At the r²SCAN+rVV10 level, Mn2P2Sr (P-3m1) shows a net magnetic moment of 0.0 μB/atom.